compound  symmetry  case  method  remark  surface energy [J m-2]
zincblende gallium bismide(110) surface  F-43m  slab thickness = 11.2 Å  revPBE  doubtful: it includes the strain energy of another functional's geometry  0.25
RuPt(11-20) surface  P-6m2  slab thickness = 5.5 Å  r2SCAN  -  2.48